DFT results

At the HSE06 level, P incorporated on the O sublattice (PO) (next to 1 Cd and 3 Zn) in CdZn4O5 in I-4, #82 (substituted fraction x = 1/15) shows an a of 7.476 Å, a lattice parameter c of 4.705 Å, an avg. dopant–NN distance (4 neighbors) of 2.350 Å and a change in cell volume per atom of 3.606 %.
According to r2SCAN, Hg incorporated on the Zn sublattice (HgZn) in Mg2LaZn3 in P6/mmm, #191 (substituted fraction x = 1/18) has an a of 5.641 Å, a lattice parameter c of 4.461 Å, an avg. dopant–NN distance (8 neighbors) of 2.866 Å and a change in cell volume per atom of 0.918 %.
At the r2SCAN level, Cd substituting for Zn in ZnSnAsSb in I212121 (1 in 10) shows an a of 6.103 Å, a b-axis length of 6.113 Å, a lattice parameter c of 12.31 Å, an avg. dopant–NN distance (4 neighbors) of 2.715 Å and a change in cell volume per atom of 1.110 %.
At the r2SCAN level, Ge incorporated on the Si sublattice (GeSi) in Co2AlSi2 in P-3m1, #164 (substituted fraction x = 1/18) shows an a of 3.900 Å, a lattice parameter c of 4.591 Å, an avg. dopant–NN distance (11 neighbors) of 2.581 Å and a change in cell volume per atom of 0.515 %.
According to r2SCAN, TaW2MoAs6 in Cm, #8 has an a of 13.32 Å, a b-axis length of 3.341 Å and a lattice parameter c of 9.639 Å.
At the HSE06+D3 level, HfTeHI in R3m shows an a of 3.715 Å, a lattice parameter c of 22.49 Å, a ρ of 8.041 g/cm^3, a mean nearest-neighbour distance of 2.519 Å and an avg. distance from Te to its 6 NNs of 2.884 Å.
At the PBEsol level, Ce incorporated on the La sublattice (CeLa) (16-fold site) in La3NPSb in P21/m, #11 (substituted fraction x = 1/12) shows an a of 8.845 Å, a b-axis length of 4.280 Å, a lattice parameter c of 9.398 Å, a mean distance between the dopant and the closest atom of 2.052 Å and a change in cell volume per atom of -1.174 %.
According to r2SCAN, Ba incorporated on the Cs sublattice (BaCs) in Cs2MoF6 in P-3m1, #164 (substituted fraction x = 1/6) has an a of 6.191 Å, a lattice parameter c of 4.893 Å, an avg. dopant–NN distance (12 neighbors) of 2.974 Å and a change in cell volume per atom of -5.003 %.
At the r2SCAN+D3(BJ) level, Hf2ZrTaS8 in C2/m, #12 shows an a of 11.75 Å, a b-axis length of 7.130 Å, a lattice parameter c of 8.520 Å, a ρ of 5.685 g/cm^3, a mean nearest-neighbour distance of 2.498 Å and a ∠(a, c) of the conventional cell of 133.5 °.
At the PBEsol level, MnCo3Ga4 in P4/mmm, #123 shows an a of 2.789 Å and a lattice parameter c of 12.10 Å.
At the PBEsol level, Sn4SSe2Te in P4mm, #99 shows an a of 4.246 Å, a lattice parameter c of 12.07 Å, a ρ of 6.048 g/cm^3, a mean nearest-neighbour distance of 2.835 Å and an avg. distance from Sn to its 5 NNs of 2.972 Å.
According to r2SCAN, Fe incorporated on the Al sublattice (FeAl) in gamma-TiAl in P4/mmm, #123 (x_Fe = 25%) (remark: doubtful: the cells may be in different spin or electronic states, so their differences needn't come from the stated change) has an a of 2.821 Å, a lattice parameter c of 3.951 Å, an avg. dopant–NN distance (12 neighbors) of 2.812 Å and a change in cell volume per atom of -2.078 %.